CuAl2 (space group I4/mcm), randomly placed P atoms on Al sites, c = 11.9/100 per lattice site, or 18% relative to Al sites only / DFT-PBEsol (remark: many defects may have changed form on relaxing; not fully relaxed) / typical P–P NN distance: 3.27 Å / typical nearest-neighbor distance from P to Cu: 2.38 Å / typical nearest-neighbor distance from P to Al: 2.47 Å / typical Cu–Cu NN distance: 2.44 Å / typical nearest-neighbor distance from Cu to Al: 2.50 Å / typical Al–Al NN distance: 2.71 Å